Q: What does MACE-MPA-0 (machine-learned potential) give for cubic ScHfRuCo in F-43m (remark: without LO-TO splitting)?
A: The top optical phonon is 231 cm⁻¹.